Q: What does RPBE give for Si in fcc Ir (at the Σ5 (001) twist GB) (1.35 solute atoms per nm²) (remark: the same calculation in r2SCAN missed its lab check)?
A: The energy change on moving the solute from its most stable bulk Ir site to the most stable segregation site (negative if bound) is -0.73 eV.